| compound | symmetry | system | experiment | method | remark | calculated band gap [eV] |
|---|---|---|---|---|---|---|
| intermetallic Ir2RhCo3(11-20) | P3m1, trigonal | d_slab = 7.9 Å | - | DFT-HSE06 | - | 0.00 |
| zinc tin sulfide (Zn2SnS4) | P-42m, tetragonal | - | - | SOGGA11 | - | 1.75 |
| ordered In0.25Al0.75P | Cm, monoclinic | - | - | DFT (LDA) | - | 1.58 |
| barium lead strontium oxide (Ba2PbSrO4) | Cmmm, orthorhombic | - | - | DFT-HSE06 | - | 3.47 |
| Ti2Te3 | C2/m | (100) surface, 18.0 Å film | - | HISS | doubtful | 0.54 |
| intermetallic In3Sn(111) | Pm-3m, cubic | d_slab = 5.4 Å | bulk In3Sn (I4/mmm): band gap = 0 eV (a metal, no gap) | HISS | - | 0.00 |
| vacancy-ordered double perovskite rubidium hafnium chloride(111) | - | d_slab = 11.7 Å | - | DFT-HSE06 | - | 5.64 |
| intermetallic Zr5Mo(101) | P4/mmm, tetragonal | d_slab = 9.5 Å | - | r2SCAN+SOC | - | 0.00 |